When SnCa2O4 (space group Pbam, #55) (biaxially strained by +1.5% in the (001) plane) is calculated with DFT (r2SCAN), the strain energy is 4.813 meV atom⁻¹ and the average in-plane stress (tensile positive) is 3.872 GPa. We ran hybrid DFT (HSE06) on AuBaO4 (space group P-1, #2) (at the lattice parameters of BaCuO4) and found that its softest optical mode frequency at q = 0 (negative if unstable) is 72.59 cm^-1. We ran DFT (PBEsol) on AlGa3N3Sb (space group Cm, #8) and found that its softest optical mode frequency at q = 0 (negative if unstable) is 108.2 cm^-1. We ran TM on Ag3In2Sr (space group P6/mmm, #191) (remark: doubtful: it includes the strain energy of another functional's geometry) and found that its E_form is -0.2 eV/atom. When rock-salt ZrC (biaxially strained by +1.5% in the (110) plane) is calculated with DFT (r2SCAN), the softest optical mode frequency at q = 0 (negative if unstable) is 363.5 cm^-1. We ran BEEF-vdW on ordered Cs1.5Rb0.5NiO2 (space group Amm2, #38) and found that its largest local magnetic moment (spin contribution) is 1.202 Bohr magnetons and its enthalpy of mixing ΔH_mix from the I4/mmm end members Cs2NiO2 and Rb2NiO2 is 5.863 meV atom⁻¹. We ran DFT (r2SCAN) on Zn3Be3S5Se (space group P3m1, #156) (biaxially strained by +2% in the (0001) plane) and found that its a-axis lattice constant is 3.730 Å, its cell length c is 17.94 Å, its ρ is 3.552 g/cc, its mean nearest-neighbor separation is 2.213 Å, its shortest Zn–neighbor distance in the first coordination shell is 2.310 Å and its first-shell Zn bond distance (max.) is 2.380 Å. When Ga6Sb3Se2S (space group C2/m, #12) is calculated with HISS, the density of states N(E) averaged over approximately E_F ± 0.4 eV is 0.286 states/eV per atom. We ran DFT (PBEsol) on ordered AgSbSe1.5S1.5 (space group Cm, #8) and found that its highest Gamma-point phonon wavenumber of the calculated cell is 320.1 cm^-1. We ran DFT (r2SCAN) on BaB2SnO6 (space group R-3) (-0.5% biaxial strain in the (0001) plane) and found that its a-axis lattice constant is 5.015 Å, its cell length c is 17.75 Å, its ρ is 4.815 g/cc, its mean nearest-neighbor separation is 1.576 Å, its shortest Sn–neighbor distance in the first coordination shell is 2.049 Å and its first-shell Sn bond distance (max.) is 2.049 Å. When ordered In0.25Ga0.25Al0.5N (space group P-42m, #111) (under an applied pressure of 2.5 GPa) is calculated with hybrid DFT (HSE06), the calculated electronic band gap is 3.2 eV. When Hf2O (space group P-3m1, #164) is calculated with DFT (r2SCAN), the ρ is 13.50 g/cc, the mean nearest-neighbor separation is 2.308 Å, the a-axis lattice constant is 3.205 Å, the cell length c is 5.160 Å and the average distance from the Hf site to its 3 nearest neighbors is 2.308 Å. When Pb2Sb2STe4 (space group R3m) is calculated with rVV10, the CBM effective mass is 0.25 m_e. When NbSrNO2 (space group P4mm, #99) (+3% shear, axes [100] and [001]) is calculated with PBEsol+DMFT, the highest long-lived on-site d-electron moment in the paramagnetic (PM) phase is 0.000 Bohr magnetons and the maximum equal-time d-shell moment is 1.455 Bohr magnetons. We ran revTPSS on ordered Ga1.5Al0.5NSb (space group Cmm2, #35) and found that its density of states N(E) averaged over approximately E_F ± 0.4 eV is 0.263 states/eV per atom. We ran PET-OMat-S (machine-learned potential) on Zn2Ni2NbTi (space group P-3m1, #164) and found that its modulus of rigidity (Hill average) is 60.62 GPa, its Young's modulus E in the Hill approximation is 160.1 GPa, its elastic constant C11 is 254.8 GPa, its elastic constant C12 is 106.7 GPa, its elastic constant C13 is 90.64 GPa and its elastic constant C33 is 254.2 GPa.